DFT results

MoFePtNi, (100) film, about 7 Å thick
functional: PBEsol+DMFT
computed band gap Eg: 0.0 eV

monoclinic ScInLa₂Se₆ [Pm, No. 6]
functional: rev-vdW-DF2
hole effective mass (harmonic mean over directions): 0.482 m₀